Compound  Case  Theory  Remark  Result
(0001) surface of β-Si₃N₄ with 6.0 OH and 6.0 NH groups per square nanometre  full inhibitor layer of (dimethylamino)trimethylsilane (bound by SiMe3(NMe2) + H* → SiC3H9* + C2H7N), in-plane cell area 1.50 nm², areal density of 2.0 molecules/nm²  rev-vdW-DF2//r2SCAN+rVV10  r2SCAN+rVV10 missed its lab check on layers' densities and losses; the slab has a lower form  layer-averaged reaction energy per molecule -0.97 eV; reaction energy of putting back the most weakly held molecule -1.13 eV
gadolinium-doped wurtzite GaN (16.7% of cation sites)  (0001) film, in-plane biaxial strain -3%, a single quasi-random Ga₄₀Gd₈N₄₈ configuration  r2SCAN+rVV10  not checked against measurements  piezoelectric coupling coefficient kt^2 0.8 %
the gas-phase dissociation OsS3⁻ → OsS2 + S⁻  -  ωB97M-V//ωB97X-D3(BJ)  not checked against measurements  ΔE of dissociation at 0 K 5.26 eV
the (1 1 -2 11)[1-100] symmetric tilt grain boundary in hcp Ru  -  DFT (r2SCAN)  not checked against measurements  reversible work of separation into plain, relaxed crystal faces 4.35 J/m²; single-crystal cleavage work parallel to the boundary planes 6.46 J/m²
tetragonal (P42/nmc) Hf0.5Zr0.5O2 with La on 6.25% of the cation sites and F on 3.12% of the anion sites  stress-free, one quasi-random Hf15Zr15La2O62F2 cell  DFT-PBEsol  not checked against measurements  smallest pseudocubic lattice constant 5.095 angstrom; length of the middle pseudocubic axis 5.113 angstrom; longest cell edge in the pseudocubic setting 5.203 angstrom
reaction of adsorbed cyclo[C(CHCH₃)CHCHCHCH] with adsorbed O to adsorbed cyclo[C(CHCH₂)CHCHCHCH] and OH on Rh(211)  -  harmonic transition-state theory on RPBE//rev-vdW-DF2  -  log10(kf/s⁻¹) at 200 °C, per site at unit coverages -0.9; log10(kf/s⁻¹) at 300 °C, per site at unit coverages 1.4; log10(kf/s⁻¹) at 400 °C, per site at unit coverages 3.0; log10(k_rev/s⁻¹) at 300 °C, per site at unit coverages -2.7
gas-phase dissociative ionization e⁻ + Si(allyl)F3 → SiF3⁺ + allyl + 2 e⁻  -  r2SCAN-D4//ωB97X-D3(BJ)  not checked against measurements  thermodynamic energy threshold E_thr at 0 K 12.47 eV
methylated a-SiO₂ (SiOCH model) with 2.8 Si-CH₃ and 1.4 OH per nm²  reaction O-H* + BCl3 → O-BCl2* + HCl, supercell area of 1.45 nm²  r2SCAN+rVV10  one patch of a glass that a learned potential made; the slab may have a lower form  product-state length of the newly formed B–O bond 1.33 angstrom
amorphous phase of AlN  reaction Al-N + H2 → Al-H + H-N of one molecule with one Al-N bond, a single bond of length 2.04 Å selected for low TS energy, target Al bound to 4 N, departing N bound to 4 Al at 87°, 114° and 116° from the bond  PBE0-D3(BJ) on r2SCAN+rVV10 geometries  not checked against measurements; a learned potential made the glass; the search is unsure in glasses with a metal  pre-reaction complex (PRC) formation energy from the free gas molecule and the empty glass host 0.26 eV
CH adsorbed on N/Ti-terminated TiN(100)  A = 1.07 nm²  rev-vdW-DF2  not checked against measurements  mean energy of formation per adsorbate from CH₄(g) and H₂(g) at 0.9 per nm² 2.41 eV; mean energy of formation per adsorbate from CH₄(g) and H₂(g) at 3.7 per nm² 2.38 eV; mean energy of formation per adsorbate from CH₄(g) and H₂(g) at 5.6 per nm² 2.39 eV; mean energy of formation per adsorbate from CH₄(g) and H₂(g) at 7.5 per nm² 2.40 eV; mean energy of formation per adsorbate from CH₄(g) and H₂(g) at 9.3 per nm² 2.44 eV; mean energy of formation per adsorbate from CH₄(g) and H₂(g) at 11.2 per nm² 2.46 eV
amorphous phase of As₂Se₃  reaction As-As + H2O → As-OH + H-As of one molecule with one As-As bond, at one 2.52 Å bond picked for a low transition state, with the attacked As bonded to 2 Se and 1 As, and the leaving As to 2 Se and 1 As at angles of 86° and 96° to the bond  transition-state theory on r2SCAN+rVV10  not checked against measurements; a learned potential made the glass; other bonds change too; the highest of 2 saddles; no tunnelling or back reaction  log10(A/s⁻¹) at 25 °C (ZPE term included in A) 14.7; log10 of the rate constant in s⁻¹ from the pre-reaction complex at 400 °C 8.3; log10(A/s⁻¹) at 400 °C (ZPE term included in A) 13.7; log10 of the rate constant in s⁻¹ from the pre-reaction complex at 900 °C 10.4; log10(A/s⁻¹) at 900 °C (ZPE term included in A) 13.5
wurtzite ZnO with Sr on 16.7% of the cation sites  stress-free, one quasi-random Zn40Sr8O48 cell, lowest unconstrained path found for polarization reversal in 48 formula units  DFT-PBEsol  not checked against measurements  activation barrier for ferroelectric switching 35.7 meV per formula unit